Computed values

Formula & Symmetry & System & Functional & Bulk modulus [GPa] \\
\hline
silver indium germanide (Ag$_{6}$InGe) & Fmmm, #69 & - & SevenNet-0 (machine-learned potential) & 85 \\
intermetallic PdCu & Pmmn, #59 & constrained to the PdAg lattice & r²SCAN & 53 \\
intermetallic Ba$_{2}$Li$_{6}$In & P$\bar{3}$m1, #164 & - & PET-OMat-S (machine-learned potential) & 15 \\
intermetallic TiFeNi$_{2}$ & I4/mmm, #139 & - & GGA-PBEsol & 201 \\